Calculated properties

With transition-state theory on rev-vdW-DF2//r2SCAN+rVV10, we obtain for the reaction O-H* + Ru(dmbd)(CO)3 → O-Ru(CO)3(dmbd·H)* (Ru(dmbd)(CO)3 = tricarbonyl(2,3-dimethylbutadiene)ruthenium) at a full inhibitor layer of (dimethylamino)trimethylsilane (bound by SiMe3(NMe2) + H* → SiC3H9* + C2H7N; 2.8 per nm²) on amorphous SiO$_{2}$ film surface with an areal OH density of 4.1/nm² (supercell area 1.45 nm², p$_{gas}$ = 10 Pa) (remark: not checked against measurements; a higher saddle may lie on the way; one patch of a glass that a learned potential made; the slab has a lower form; with estimated vibrations) a log10 of the site-normalised net rate (s⁻¹) at 150 °C, parallel reactions not considered of -43.2, a log10 of the site-normalised net rate (s⁻¹) at 250 °C, parallel reactions not considered of -35.7 and a log10 of the site-normalised net rate (s⁻¹) at 350 °C, parallel reactions not considered of -30.6.